Simulation summary

rhombohedral Y4N3 in R-3m, 16 GPa | PET-OMat-S (machine-learned potential) | V/N: 15.5 Å³ per atom